1. ZnAl3O5 (C2/m): r2SCAN meta-GGA density 4.13 g/cm³, energy above competing phases 216 meV/atom, cohesive energy 5.69 eV/atom
2. Ca3MgFe4Sn12 (P42/mmc): r2SCAN meta-GGA formation energy -0.1 eV per atom